First-principles data

We ran r2SCAN+rVV10 on PaTl2Po3 (C2/m) and found that its μ_0M_s is 0.052 T.

We ran r2SCAN+rVV10 on cubic GaMo₄Te₈ (No. 216) and found that its μ_0M_s is 0.036 T.